DFT results

crystal	space group	theory	correlation part of the cohesive energy [eV/atom]
Cu1 Ga1 Te4 Zn2	No. 121	derived from AFQMC on cohesion (with the RPA's size correction)	1.38